TM run on Y2SiSe [P4/mmm] finished: electronic DOS in a window of about ±0.4 eV centered on the Fermi energy = 0.259 states/eV per atom
hybrid DFT (HSE06) run on Zr₃IrN [Cmcm], V_Ir×, supercell size: 30 atoms finished: electronic DOS in a window of about ±0.4 eV centered on the Fermi energy = 0.457 states/eV per atom